First-principles data

formula, symmetry, theory, remark, formation energy from the elements [eV/atom]
HgCdTe2, R3m, rVV10, doubtful: it includes the strain energy of another functional's geometry, -0.2